Ti₆Al₂O (P3̄m1) by MACE-MPA-0 (machine-learned potential) => volume 15.1 Å³/atom
PbSi₄O₉ (C2) by r2SCAN => volume 11.1 Å³/atom
CsKZn₂As₂ (P3̄m1) by BLYP => volume 30.6 Å³/atom
Co5CuAl4 (P4/mmm) by PBEsol (remark: without LO-TO splitting) => highest optical phonon frequency at Γ 415 cm⁻¹
Cd₃HgS₄ (Amm2), biaxially strained by +0.75% in the (010) plane by mBJ => median energy of optical transitions 6.836 eV
Pt₅AgSe (P4/mmm) by HISS => DOS within ~0.2 eV of EF 0.379 states/eV per atom
AlCo (Pnma), on the lattice of TiCo by r2SCAN => DOS within ~0.2 eV of EF 0.962 states/eV per atom
YSi3 (Pm-3m) by MACE-MPA-0 (machine-learned potential) => arithmetic mean of the Voigt and Reuss shear moduli 27.29 GPa, Young's modulus (Voigt–Reuss–Hill average) 75.30 GPa, C11 128.3 GPa, C12 92.63 GPa, C44 36.25 GPa, Poisson's ratio νH in the Hill approximation 0.380
BaRhSO₆ (P312), +2.25% shear deformation between [0001] and [112̄0] by r2SCAN (remark: doubtful: the cells may differ in a second way, such as a distortion that only some of them made, so their differences needn't come from the stated change) => theoretical band-gap energy 0.16 eV
SnSeO (P3₁) by PBEsol => mh* (harmonic average over directions) 1.352 m_0, arithmetic mean of the Voigt and Reuss shear moduli 9.77 GPa, Young's modulus (Voigt–Reuss–Hill average) 25.25 GPa, C11 27.37 GPa, C12 14.55 GPa
K2PbAs2 (Ibam) by r2SCAN => conduction-band effective mass 1.09 m_0
TaTiW₄ (C2/m), uniaxially strained by +0.8% along [010] by r2SCAN => unit cell dimension a 10.14 Å, b 3.204 Å, unit-cell parameter c 6.342 Å, crystallographic density Dx 16.35 g/cm^3, mean nearest-neighbour distance 2.732 Å, minimum distance from Ti to its nearest neighbors 2.791 Å
PdPtNiGa (P4/nmm) by LDA (remark: doubtful: it includes the strain energy of another functional's geometry) => ΔEf -0.44 eV atom⁻¹
RuNi₃Al₄ (P4/mmm) by PBEsol => ΔEf -0.69 eV atom⁻¹
Hf5SSe9 (P3m1) by LDA (remark: doubtful: it includes the strain energy of another functional's geometry) => ΔEf -1.35 eV atom⁻¹
RhNiAl (P3m1) by MS-B86bl => DOS within ~0.2 eV of EF 0.798 states/eV per atom, electron spin polarization in an energy window around EF 1.48 %, maximum local spin moment 0.863 μB
Al₆MoO₁₂ (R3̄) by PBEsol0 => theoretical band-gap energy 4.72 eV
InAl₃SbAs₃ (P3m1) by r2SCAN => bulk modulus B0 65 GPa
Co3In2B2 (Cmmm) by PBEsol => ΔEf -0.07 eV atom⁻¹
TiVSn₂S₈ (P2/m) by BEEF-vdW => DOS within ~0.4 eV of EF 0.362 states/eV per atom, electron spin polarization in an energy window around EF 54.07 %, maximum local spin moment 0.969 μB
indium(II) selenide (I4/mmm), biaxially strained by -1% in the (110) plane by HSE06 (remark: doubtful) => theoretical direct gap Eg,dir 1.591 eV; vs lab value: unstrained InSe (hexagonal layered): smallest direct gap = 1.4 eV
GaScN2 (P-3m1) by r2SCAN => theoretical direct gap Eg,dir 2.404 eV
Mn₂IrCo₂PdGa₂ (P4̄m2), under an applied pressure of 8 GPa by r2SCAN => volume 12.6 Å³/atom
Zn₄Sn₃SiAs₈ (C2) by PBEsol => ΔEf -0.12 eV atom⁻¹
Sn3Ge5S8 (Cm) by r²SCAN-L (remark: doubtful: it includes the strain energy of another functional's geometry) => ΔEf -0.27 eV atom⁻¹
LiZnBN₂ (I4̄m2) by AM05+U => volume 11.5 Å³/atom
K₃AsP₂ (C2/c), uniaxially strained by +0.8% along [100] by vdW-DF => volume 34.7 Å³/atom
Ta₃Ni (Pm3̄n) by HSE03 (remark: doubtful: the average over energy may be far from the value at the Fermi level itself, and can even change the other way) => DOS within ~0.2 eV of EF 0.705 states/eV per atom
RbGeBi (P6₃mc) by PBEsol (remark: doubtful) => ⟨ε∞⟩ 19.95, long-wavelength refractive index n∞ averaged over polarisation directions 4.467
Sn₄SSe₂Te (P4/mmm) by SG4 => ΔEf -0.39 eV atom⁻¹
Sr2CoO2ClI (I4mm) by PET-OMat-S (machine-learned potential) => volume 21.6 Å³/atom
Y2AsSb (P-6m2) by HSE06 => DOS within ~0.4 eV of EF 0.107 states/eV per atom